Calculated properties

AlGaBi$_2$O$_8$ (Immm) by r2SCAN+rVV10 -> energy of mixing from GaBiO4 and AlBiO4 in the Cmmm structure 1.541 meV/atom